Simulation summary

MoSeTe (P6̄m2) by PBE+D3(BJ) => formation energy per atom -0.46 eV/atom
TiWO₅ (I4mm) by DFT (PBE) (remark: doubtful) => direction-averaged hole mass mh (harmonic mean) 1.444 m_0
BaPb2As2O8 (P1), -1% biaxial strain in the (010) plane by RPBE => calculated band gap Eg 3.37 eV
Hf₂Zr₂Se₄Te₃S, ultrathin sheet, uniaxial strain of +2% parallel to the shortest primitive vector by HSE06 hybrid DFT (remark: doubtful: the step to a band edge, which was taken from another method's bands, may not hold here) => electron affinity χ 4.99 eV